Calculated properties

| Formula | Space group | Theory | Remark | ΔE_mix vs. P-3m1 Rb2LiIrBr6 and P-3m1 Rb2LiIrI6 [meV atom⁻¹] |
|---|---|---|---|---|
| Rb2LiIrI5Br | Cm | LDA | doubtful: it includes the strain energy of another functional's geometry | 1.109 |